Simulation summary

formula & case & functional & calculated bandgap [eV] \\
\hline
tin dioxide & (001) surface slab, ~8 Å thick, outermost Sn replaced by Hf & r2SCAN & 2.30 \\